zinc-blende indium phosphide in F-43m, no. 216, substitutional C impurity at the P site complexed with a substitutional C impurity at the P site, energetically preferred configuration in each charge state; DFT-r2SCAN; lowest principal value of the defect elastic dipole, q = +2, Fermi energy at the valence-band maximum (expansion positive) -4.5 eV; middle principal elastic dipole moment at charge +2, Fermi level at VBM (sign convention: positive expands the crystal) -1.6 eV; most positive principal value of the elastic dipole tensor for charge state +2, Fermi level pinned at the VBM (positive for an expansive defect) -0.3 eV
amorphous GaZnO_x (Ga/Zn = 1/5), Ga atom (with a share of the trapped electrons; neighbours O at 1.91, 1.98 and 1.99 Å; nearest metal Zn at 2.44 Å; 1.62 Å from the defect) at an O vacancy holding one H (charge -1; as H on metal; the missing O was bonded to 1 Ga and 3 Zn; nearest metals Ga at 1.6 Å, Zn at 1.8 Å, Zn at 2.1 Å, Zn at 2.7 Å and Ga at 3.2 Å); LAK ΔSCF on r2SCAN geometries (remark: not checked against measurements; a learned potential made the glass; metals trap two of the electrons, and in HSE06 such forms are almost never as stable as charge +1; without the cell's charged background, about 0.2 eV higher per unit of positive charge); ΔE_B(Ga 2p) with respect to the pristine-film Ga average -0.37 eV
hafnium diboride in P6/mmm, no. 191, Cl_{i} migration, in the direction of most rapid transport, [001]; r2SCAN+rVV10 + harmonic transition-state theory on rescaled r2SCAN geometries and vibrations (remark: not checked against measurements; most of the impurity would be trapped at vacancies, so a measured diffusivity would be lower); log₁₀[D(100 °C)/(m² s⁻¹)] -20.6; log₁₀[D(400 °C)/(m² s⁻¹)] -14.1; log₁₀[D(800 °C)/(m² s⁻¹)] -11.2; Arrhenius activation energy E_a of diffusion at 400 °C 1.07 eV; log10 D_0 (D_0 in m²/s, T = 400 °C) -6.1
O vacancy with added F near the amorphous HfO2/amorphous SiO2 interface, 5.5 Å deep in a-HfO2, measured from interface 1; DFT-HSE06 (remark: one site in one model; a lower structure may be missing; not checked against measurements); F binding energy relative to interstitial F 4.7 Å into a-HfO2, positive if bound, E_F at the VBM of a-HfO2 2.22 eV; E_b (positive if bound) vs. interstitial F 4.7 Å into amorphous HfO2, E_F at mid-gap of amorphous HfO2 2.22 eV
H-covered Ge(001)-2×1, strained by −1.5% in its plane, reaction H* + H* → H2(g) (recombinative desorption) at neighbouring atoms of two dimers in one row (Ge-H and Ge-H), periodic surface cell, 2.48 nm²; HSE06-D3(BJ)//r2SCAN+rVV10 (remark: r2SCAN+rVV10 missed its lab check on barriers); activation barrier 1.70 eV; barrier for the back reaction of the adsorbed products 0.04 eV; E_a,overall incl. desorption (largest energy increase from any state to a later one) 1.70 eV
(111) face of bare platinum, ordered monolayer of the thiol C10H5F17S (R-SH → RS* + ½ H2, R = 1H,1H,2H,2H-perfluorodecyl), coverage 3.75 molecules nm⁻², 1 per surface cell; rev-vdW-DF2 (remark: this kind of calculation missed its lab check; such tilts were far too large); chain tilt angle from the surface normal 10 °
first transition state in the aqueous cleavage of the Si-Si bond of SiH-Si at a corner of a ten-atom cage cut from silicon and capped with H, as on a (111) face (a cluster model of silicon) by NH2O⁻, 3 further explicit waters, etchant at 1 mol/L, associative path; at this point: Si-O forms; ωB97M-V/SMD//B3LYP-D4; Si–Si(leaving group) Wiberg bond index 0.98; q_IAO(central Si) 0.14 e; intrinsic atomic orbital (IAO) charge of the departing silicon 0.23 e; WBI of the forming Si–O bond 0.11
Ag_i in CDO (SiCOH), CH3/Si = 2/3, charge q = +1, E_F − E_VBM = E_g/2, mean of the per-cell minimum-energy sites; DD-PBE0 on r2SCAN geometries (remark: not checked against measurements; the glass is a bond-switching model); E_sol (ref. free Ag atom) -1.11 eV
structurally amorphous Co65Ta35, MQ model, ferromagnetic initialisation, without lattice vibrations, both spin channels conducting in parallel; r2SCAN + Kubo-Greenwood on PBEsol geometries (remark: the same calculation in PBEsol missed its lab check on glasses; spin mixing could raise it; from only two cells; some moments ended antiparallel, which may not be the lowest order; this functional tends to overestimate metals' moments; a learned potential made the glass); residual (temperature-independent) part of the resistivity 171 μΩ-cm
zirconium silicate in I41/amd, no. 141, H interstitial complexed with an O monovacancy, charge -2, spin 1/2, about C1 symmetry, nucleus: O with 1 Si at 1.62 Å and 2 Zr at 2.10 to 2.29 Å, 2.29 Å from the atom with the most spin; DD-PBE0 on HSE06 geometries; isotropic ¹⁷O hyperfine constant A_iso -3.97 MHz; electron–nuclear dipolar coupling constant T for ¹⁷O (A∥ = A_iso + 2T) -3.37 MHz; e²qQ/h for ¹⁷O -3.22 MHz; site spin magnetisation (Voronoi-cell integration) 0.034 electrons
heavily doped SiGe (F-43m) with 1.56% substitution of Ge by Pb ([Pb] = 3.7×10²⁰ cm⁻³), ordered alloy, neutral dopants in a periodic supercell, undoped r2SCAN lattice parameters, without SOC; HSE06 on r2SCAN geometries (remark: not checked against measurements); doped-to-undoped conduction band velocity ratio at the filling level for one electron per dopant, corrected for supercell band folding 1; spectral weight of the unfolded conduction band at the hypothetical E_F for n = N_dopant 99 %; Pb character of the CB (at E_F for 1 e⁻ per dopant) 1.1 %; wavefunction weight of the undoped conduction band on the replaced atom, at the nominal Fermi level for one electron per impurity atom 0.8 %
one adsorbed palladium atom on a dimerized Si(100)-(2×1) surface whose dimer atoms each carry a single hydrogen atom; transition-state theory on HSE06//r2SCAN+rVV10 with r2SCAN+rVV10's prefactor (remark: the same calculation in r2SCAN+rVV10 missed its lab check on barriers; the adatom is metastable, as it's lower once it enters or rearranges the surface); per-path rate constant for hopping in the lowest-barrier direction at 25 °C 17000 s⁻¹; per-path rate constant for hopping in the lowest-barrier direction at 100 °C 800000 s⁻¹; per-path rate constant for hopping in the lowest-barrier direction at 250 °C 6.4e+07 s⁻¹; per-path rate constant for hopping in the lowest-barrier direction at 400 °C 7.2e+08 s⁻¹
Hf0.5Zr0.5O2:Ho (Pca2₁, 18.8% cation-site substitution, 4.69% of O sites vacant for charge balance), zero stress, single Hf13Zr13Ho6O61 SQS, single domain, axis 1 ∥ long axis, axis 3 ∥ P (fluorite reference); r2SCAN+rVV10 (remark: not checked against measurements; the polar phase is strongly distorted; a more distorted form of the stress-free polar phase is lower); e31 0.78 C m⁻²; e32 -0.31 C m⁻²; e15 0.23 C m⁻²; e24 0.43 C m⁻²
CuAu-ordered AlAs2Ga in P-4m2, no. 115, substitutional Sr impurity at the Al site, alloy with an ordered atomic arrangement; DFT-r2SCAN; QTAIM charge of the Sr atom with the defect in the -1 charge state 1.40 e
hafnium oxide in Pca21, no. 29, substitutional Ti impurity at the Hf site complexed with a substitutional Sc impurity at the Hf site, charge 0, spin 1/2, about C1 symmetry, nucleus: O with 1 Ti at 2.03 Å and 2 Hf at 2.08 to 2.16 Å, 2.56 Å from the atom with the most spin; DFT-HSE06 (remark: a lower, rearranged state exists; the electron may be partly the host's own); integrated p spin density inside the atomic PAW sphere 0.057 electrons
aqueous conversion of [Sr(SO4)(OH)(H2O)5]⁻ (capped trigonal prismatic, singlet, ligand bound by 1 sulfuryl O) to [Sr(SO4)(OH)(H2O)4]⁻ (capped trigonal prismatic, singlet, ligand bound by 2 sulfuryl O), balanced by liquid water; ligand, in any protonation state: sulfate; ωB97M-V/SMD//B3LYP-D4 with no outer waters (remark: not checked against measurements); ΔG°(25 °C) -0.6 kJ mol⁻¹